Simulation summary

Compound	Symmetry	Method	Result
orthorhombic V2TaSn	Cmcm	DFT (r2SCAN)	mass density 10.28 g cm⁻³; average nearest-neighbor distance ⟨d_NN⟩ 2.665 angstrom; lattice parameter a 6.102 angstrom; lattice parameter b 9.364 angstrom; lattice parameter c 4.540 angstrom; ⟨d_NN⟩ (V site, 12-fold coordination) 2.853 angstrom
monoclinic SnClI	C2/m	r2SCAN+rVV10	mass density 4.449 g cm⁻³; average nearest-neighbor distance ⟨d_NN⟩ 2.771 angstrom; Sn–neighbour distance averaged over the 7 closest atoms 3.187 angstrom
AgI3	R-3m	hybrid DFT (HSE06)	mass density 4.973 g cm⁻³; average nearest-neighbor distance ⟨d_NN⟩ 2.952 angstrom; lattice parameter a 4.600 angstrom; lattice parameter c 26.70 angstrom; I-site bond distance averaged over the first neighbor shell 3.007 angstrom
cubic CrFe4Pt	F-43m	DFT (r2SCAN)	mass density 9.829 g cm⁻³; average nearest-neighbor distance ⟨d_NN⟩ 2.543 angstrom; lattice parameter a 6.825 angstrom; ⟨d_NN⟩ (Pt site, 16-fold coordination) 2.862 angstrom
monoclinic La2In3Sn	Cm	DFT (r2SCAN)	mass density 7.183 g cm⁻³; average nearest-neighbor distance ⟨d_NN⟩ 3.088 angstrom; lattice parameter a 12.03 angstrom; lattice parameter b 4.742 angstrom; lattice parameter c 7.692 angstrom; cell angle beta (conventional cell) 128.7 deg
In6Te3SeS2	P1	r2SCAN+D3(BJ)	mass density 5.733 g cm⁻³; average nearest-neighbor distance ⟨d_NN⟩ 2.666 angstrom; lattice parameter a 6.571 angstrom; lattice parameter b 6.695 angstrom; lattice parameter c 8.594 angstrom; Se–neighbour distance averaged over the 3 closest atoms 2.707 angstrom
AuVO3	Cm	DFT (PBEsol)	mass density 6.222 g cm⁻³; average nearest-neighbor distance ⟨d_NN⟩ 1.752 angstrom; lattice parameter a 12.34 angstrom; lattice parameter b 3.491 angstrom; lattice parameter c 3.700 angstrom; cell angle beta (conventional cell) 97.82 deg
monoclinic GaIBr	C2/m	rVV10	mass density 4.150 g cm⁻³; average nearest-neighbor distance ⟨d_NN⟩ 2.524 angstrom; lattice parameter a 10.54 angstrom; lattice parameter b 8.194 angstrom; lattice parameter c 5.213 angstrom; cell angle beta (conventional cell) 100.7 deg
monoclinic Sr5CdO6	C2/m	DFT (r2SCAN)	mass density 5.449 g cm⁻³; average nearest-neighbor distance ⟨d_NN⟩ 2.514 angstrom; lattice parameter a 6.229 angstrom; lattice parameter b 10.79 angstrom; lattice parameter c 6.217 angstrom; cell angle beta (conventional cell) 109.5 deg
Ta3MoAl2C2	P3m1	DFT (r2SCAN)	mass density 10.61 g cm⁻³; average nearest-neighbor distance ⟨d_NN⟩ 2.317 angstrom; lattice parameter a 3.068 angstrom; lattice parameter c 13.75 angstrom; ⟨d_NN⟩ (Ta site, 3-fold coordination) 2.173 angstrom
orthorhombic RuIr3	Pmmm	DFT (r2SCAN)	mass density 20.07 g cm⁻³; average nearest-neighbor distance ⟨d_NN⟩ 2.689 angstrom; lattice parameter a 2.704 angstrom; lattice parameter b 3.829 angstrom; lattice parameter c 5.417 angstrom; min. NN distance for Ru 2.699 angstrom
tetragonal NaGaSnO4	I-4	hybrid DFT (HSE06)	mass density 4.009 g cm⁻³; average nearest-neighbor distance ⟨d_NN⟩ 1.929 angstrom; lattice parameter a 5.301 angstrom; lattice parameter c 8.120 angstrom; ⟨d_NN⟩ (Sn site, 4-fold coordination) 1.949 angstrom
TaC2	P6/mmm	DFT (PBEsol)	mass density 12.75 g cm⁻³; average nearest-neighbor distance ⟨d_NN⟩ 2.022 angstrom; lattice parameter a 3.187 angstrom; lattice parameter c 3.034 angstrom; ⟨d_NN⟩ (C site, 3-fold coordination) 1.840 angstrom
tetragonal Mo2IrZn	P4/mmm	DFT (r2SCAN)	mass density 12.76 g cm⁻³; average nearest-neighbor distance ⟨d_NN⟩ 2.663 angstrom; lattice parameter a 3.766 angstrom; lattice parameter c 4.125 angstrom; ⟨d_NN⟩ (Mo site, 12-fold coordination) 2.750 angstrom
orthorhombic TiNiPd2	F222	DFT (r2SCAN)	mass density 9.639 g cm⁻³; average nearest-neighbor distance ⟨d_NN⟩ 2.668 angstrom; Pd–neighbour distance averaged over the 12 closest atoms 2.690 angstrom; Ni–neighbour distance averaged over the 12 closest atoms 2.690 angstrom
Sr2BaCd	P4mm	DFT (r2SCAN)	mass density 3.759 g cm⁻³; average nearest-neighbor distance ⟨d_NN⟩ 3.716 angstrom; lattice parameter a 4.222 angstrom; lattice parameter c 10.53 angstrom; ⟨d_NN⟩ (Cd site, 8-fold coordination) 3.574 angstrom
NbBiO5	P4/n	DFT (r2SCAN)	mass density 6.575 g cm⁻³; average nearest-neighbor distance ⟨d_NN⟩ 1.942 angstrom; lattice parameter a 6.959 angstrom; lattice parameter c 3.984 angstrom; ⟨d_NN⟩ (Bi site, 4-fold coordination) 1.996 angstrom
tetragonal Cs2SbOF5	I4mm	DFT (r2SCAN)	mass density 4.216 g cm⁻³
hexagonal Au2Sn3In	P-6m2	DFT (r2SCAN)	mass density 9.770 g cm⁻³; average nearest-neighbor distance ⟨d_NN⟩ 2.916 angstrom; lattice parameter a 3.663 angstrom; lattice parameter c 12.65 angstrom; ⟨d_NN⟩ (Sn site, 12-fold coordination) 3.397 angstrom
ThCr2Si2-type LaPd2As2	-	DFT (r2SCAN)	mass density 8.502 g cm⁻³; average nearest-neighbor distance ⟨d_NN⟩ 2.691 angstrom; lattice parameter a 4.333 angstrom; lattice parameter c 10.44 angstrom; ⟨d_NN⟩ (La site, 16-fold coordination) 3.352 angstrom
cubic Nb4Rh4Bi3Sb	P-43m	DFT (r2SCAN)	mass density 10.25 g cm⁻³; average nearest-neighbor distance ⟨d_NN⟩ 2.685 angstrom; lattice parameter a 6.284 angstrom; Sb–neighbour distance averaged over the 4 closest atoms 2.609 angstrom; Bi–neighbour distance averaged over the 4 closest atoms 2.760 angstrom
monoclinic HfSn2GeO8	C2/m	DFT (r2SCAN)	mass density 7.433 g cm⁻³; average nearest-neighbor distance ⟨d_NN⟩ 1.967 angstrom; lattice parameter a 9.310 angstrom; lattice parameter b 6.283 angstrom; lattice parameter c 4.709 angstrom; cell angle beta (conventional cell) 90.15 deg
cubic ordered Mg0.25Zn0.75Te	P-43m	DFT (r2SCAN)	mass density 5.081 g cm⁻³; average nearest-neighbor distance ⟨d_NN⟩ 2.675 angstrom; lattice parameter a 6.204 angstrom; ⟨d_NN⟩ (Te site, 4-fold coordination) 2.687 angstrom
GaAlSe3	Cc	DFT (r2SCAN)	mass density 4.367 g cm⁻³; average nearest-neighbor distance ⟨d_NN⟩ 2.369 angstrom; lattice parameter a 11.81 angstrom; lattice parameter b 6.778 angstrom; lattice parameter c 7.388 angstrom; cell angle beta (conventional cell) 120.9 deg